formula & space group & system & theory & surface energy γ [J m⁻²] \\
\hline
ZnAlSbTe & R3m & (11-20) surface, 8.7 Å film & PET-OMAD-S (machine-learned potential) & 0.46 \\